Computed values

1. Al3 In1 N6 Sc2(101̄0) surface (P31m, #157), 14.8 Å film: LDA theoretical minimum direct band gap 2.141 eV
2. titanium(IV) oxide(B), (110) surface plane, 3.6 Å film: PBEsol theoretical minimum direct band gap 3.246 eV; vs measured: bulk TiO2 (anatase, I41/amd): smallest direct gap = 3.5 eV